Computed values

| Compound | Space group | Method | Energy separation between the two highest valence bands [eV] |
|---|---|---|---|
| BaCu2Te2 | Pnma, No. 62 | r2SCAN+rVV10 | 0.16 |